[r2SCAN] PbGeSi14 (space group P-4m2) (remark: doubtful: the gap is so narrow that the bands may be inverted): hole mass (harmonic mean over directions) = 0.201 m_e
[PBE] CoDySi3 (space group Pm-3m): volume = 15 Å³ per atom
[r2SCAN] CuF4Sc (space group R-3m) (remark: doubtful): hole mass (harmonic mean over directions) = 5.605 m_e
[PBE+D3(BJ)] W4SeS7 (space group R3m), -1% biaxial strain in the (0001) plane: lowest optical phonon at the zone centre (negative if imaginary) = 129.0 cm⁻¹, mean electronic relative permittivity = 11.86